Computed values

Within r2SCAN-D4//ωB97X-D3(BJ), the reaction VOF(g) + e⁻ → VF(g) + O⁻(g) (remark: not checked against measurements) is found to have a thermochemical threshold energy at 0 K of 4.96 eV.
Within RPBE//r2SCAN+rVV10, the etch step (*Si)(*SiH)SiCl2 + Cl2(g) → (*SiH)SiCl3 + *SiCl (Cl2 breaking the Si-Si back bond; once the site has reacted with 1 HCl) on Si(110):H (1 H per top Si) (1.25 nm² surface cell) (remark: r2SCAN+rVV10 missed its lab check on barriers; a lower path may exist) is found to have an activation barrier (from the adsorbed state) of 1.46 eV, a transition-state energy (relative to the separated reactants) of 1.60 eV, a reverse barrier of 5.34 eV and an overall barrier (largest rise from any state to a later one) of 1.60 eV.
the gas-phase ion-pair formation e⁻ + W(C2Me2)(CO)4 → W(CO)4⁻ + MeC≡CMe⁺ + e⁻ (C2Me2: 2-butyne) was studied in ωB97M-V//ωB97X-D3(BJ) (remark: not checked against measurements), where its thermochemical threshold energy at 0 K equals 9.92 eV.
Within r2SCAN+rVV10, the band of the Si-O stretch of OH bonded to Si (mixed with the motion of the slab's own bonds; one mode per cell) at the reacting site before the step O-H* + SiMe3(NMe2) → O-SiMe3* + HNMe2 on dried a-SiO2 surface (strained, exposed Si, 1.4 free OH nm⁻²) (cell area 1.5 nm²) (remark: one small patch, and a learned potential made the glass) is found to have a mean length of the stretching bonds of 1.622 Å, a Cartesian force constant between the bond's two atoms (along the bond) of 28.1 eV/Å² and a share of the named motion in the band of 63 %.
Within PBE0-D3(BJ)//ωB97X-D3(BJ), NiCl⁻ formation by electron attachment to gas-phase NiOCl with loss of a neutral oxygen atom (remark: not checked against measurements; a ground state's spin is unsure) is found to have a thermochemical threshold energy at 0 K of 2.07 eV.
An In atom (bonded to 6 O at 2.07 to 2.35 Å) in amorphous multicomponent oxide with In, Ga and Zn cations in a mole ratio of 5:1:6 (defect-free, melt-quenched sample 2) was studied in LAK on r2SCAN geometries (remark: such values missed their lab check, which had only other elements; a learned potential made the glass), where its quadrupole coupling C_Q of ¹¹⁵In equals -217 MHz.
Within HSE06 on r2SCAN geometries, a Ga atom (bonded to 5 O at 1.85 to 2.12 Å) in amorphous In-Ga-Zn oxide (In:Ga:Zn = 2:2:1) (defect-free, quenched sample 4) (remark: such values missed their lab check; a learned potential made the glass) is found to have a quadrupole coupling C_Q of ⁷¹Ga of -14.4 MHz.
Within r2SCAN on HSE06 geometries, the F(O)-V(In) complex in bixbyite In2O3 (charge -1, spin 1/2, on the In site with 6 O at a mean 2.19 Å, about C1 symmetry, nucleus: O with 3 In at 2.10 to 2.11 Å, 2.99 Å from the atom with the most spin) (remark: this charge is never the stable one) is found to have a quadrupole coupling eQVzz/h of ¹⁷O of 3.51 MHz and a net spin on the atom (in its Voronoi cell) of 0.053 electrons.
An inhibitor layer of trimethoxy(propyl)silane (bound by Si(nPr)(OMe)3 → SiC5H13O2* + CH2O* + ½ H2) on bare W(110) surface (1.48 nm² supercell) was studied in RPBE//r2SCAN+rVV10 (remark: r2SCAN+rVV10 missed its lab check on layers' densities and losses), where its reaction energy per added molecule (from 0 to 0.7 per nm²) equals -0.47 eV and its reaction energy per added molecule (from 0.7 to 1.3 per nm²) equals 0.19 eV.
Within PBEsol + transition-state theory with r2SCAN vibrations, the Sc adatom on the mixed Al–Sc termination of L1_2-type Al3Sc(111) (ideal truncation of the bulk crystal) (remark: the same calculation in r2SCAN missed its lab check on pure metals' adatoms) is found to have a log10 of the defect's own diffusion coefficient in cm²/s at 300 °C of -5.1, a log10 of the surface mass-transport diffusivity δD in cm³/s at 100 °C (stoichiometric crystal) of -37.5, a log10 of the surface mass-transport diffusivity δD in cm³/s at 300 °C (stoichiometric crystal) of -27.6 and a log10 of the surface mass-transport diffusivity δD in cm³/s at 400 °C (stoichiometric crystal) of -24.9.
Within r2SCAN+rVV10, SiH2Cl2 on the 0.25 ML fcc-O (2×2) precovered Ir(111) surface (coverage 0.98 per nm², reacted: split into SiHCl (on Ir and O), OH (with O from the surface, unbound) and Cl (on Ir), 1 Si-H and 1 Si-Cl bonds opened) (remark: not checked against measurements; other products may be lower) is found to have a reactive adsorption energy from the gas (negative if exothermic) of -3.30 eV.
The (103) facet of Al3Ta in No. 139 (outer planes as cut: Al/Al/Al/Ta at depths of 0.0/0.6/1.1/1.7 Å, axes: 3.8 × 3.8 × 8.6 Å) was studied in r2SCAN+rVV10//rev-vdW-DF2 (remark: not checked against measurements), where its surface energy (at mid-range chemical potentials) equals 1.98 J/m2.